crystal & symmetry & method & surface energy of the easiest face's energetically favored termination at the upper limit of the N chemical potential [J m⁻²] & N-rich-limit work function ϕ of the energetically favoured termination of the easiest-to-form face [eV] \\
\hline
HfLaN$_{2}$ & R$\bar{3}$m, no. 166 & r2SCAN & 1.10 & 1.71 \\
Hf$_{2}$Y$_{2}$N$_{3}$ & C2/m, no. 12 & r2SCAN & 1.33 & 3.04 \\